DFT results

We ran r²SCAN+rVV10 on HfCl4 adsorbed on the α-quartz SiO2(0001) surface bearing 9.7 F atoms per nm² (molecularly adsorbed at 0.70 per nm²) and found that its E_def,surf is 0.05 eV, its molecular deformation energy on adsorption is 0.12 eV, its adsorbate-slab interaction energy, excluding deformation energies is -0.64 eV, its non-local van der Waals contribution to the adsorption energy is -0.31 eV, its ΔE_ZPE on adsorption is 0.01 eV and its maximum harmonic frequency of the adsorbate is 393 1/cm.
We ran r²SCAN+rVV10 on WCl5 on TiN(111) capped by 1 ML O in the N lattice sites of the next layer (molecularly adsorbed at 1.08 per nm²) (remark: an idealized termination; at best metastable, as a reacted form is lower in r2SCAN+rVV10) and found that its E_def,surf is 0.00 eV, its molecular deformation energy on adsorption is 0.00 eV, its adsorbate-slab interaction energy, excluding deformation energies is -0.50 eV, its non-local van der Waals contribution to the adsorption energy is -0.41 eV, its ΔE_ZPE on adsorption is 0.01 eV and its maximum harmonic frequency of the adsorbate is 417 1/cm.
When hexafluoroacetylacetone (enol) adsorbed on chlorinated monoclinic HfO2(-111), with 2.3 terminal Cl and 6.9 bridging Cl per nm² (molecularly adsorbed at 0.76 per nm²) is calculated with r²SCAN+rVV10, the E_def,surf is 0.00 eV, the molecular deformation energy on adsorption is 0.01 eV, the adsorbate-slab interaction energy, excluding deformation energies is -0.59 eV and the non-local van der Waals contribution to the adsorption energy is -0.43 eV.
When SiH(NMe2)3 adsorbed on Si(100)-(2×1), with one H on each dimer atom (molecularly adsorbed at 0.85 per nm²) is calculated with r²SCAN+rVV10, the E_def,surf is 0.01 eV, the molecular deformation energy on adsorption is 0.03 eV, the adsorbate-slab interaction energy, excluding deformation energies is -0.59 eV and the non-local van der Waals contribution to the adsorption energy is -0.49 eV.
When HfCl4 adsorbed on amorphous Al2O3 with 7.2 F per nm² (coverage 0.90 per nm², intact) is calculated with r²SCAN+rVV10 (remark: one small patch, and a learned potential made the glass; the surface is metastable, as it has a lower form; at best metastable, as a reacted form is lower in r2SCAN+rVV10), the E_def,surf is 0.77 eV, the molecular deformation energy on adsorption is 0.81 eV, the adsorbate-slab interaction energy, excluding deformation energies is -3.13 eV, the non-local van der Waals contribution to the adsorption energy is -0.59 eV, the ΔE_ZPE on adsorption is 0.03 eV and the maximum harmonic frequency of the adsorbate is 376 1/cm.
We ran r²SCAN+rVV10 on AlEt3 adsorbed on hydroxylated anatase TiO2(001), with 4.7 terminal OH per nm² (coverage 0.78 per nm², intact) (remark: the real surface's reconstruction is left out) and found that its E_def,surf is 0.27 eV, its molecular deformation energy on adsorption is 0.36 eV, its adsorbate-slab interaction energy, excluding deformation energies is -2.11 eV and its non-local van der Waals contribution to the adsorption energy is -0.44 eV.
When SiH(NMe2)3 adsorbed on hydroxylated monoclinic ZrO2(-111), with 4.5 bridging OH per nm² (coverage 0.75 per nm², intact) is calculated with r²SCAN+rVV10 (remark: a bond of the surface opens), the E_def,surf is 0.60 eV, the molecular deformation energy on adsorption is 0.74 eV, the adsorbate-slab interaction energy, excluding deformation energies is -2.67 eV and the non-local van der Waals contribution to the adsorption energy is -0.76 eV.
We ran r²SCAN+rVV10 on BuOH adsorbed on bare Cu(111) (molecularly adsorbed at 1.14 per nm²) and found that its E_def,surf is 0.04 eV, its molecular deformation energy on adsorption is 0.03 eV, its adsorbate-slab interaction energy, excluding deformation energies is -0.93 eV and its non-local van der Waals contribution to the adsorption energy is -0.43 eV.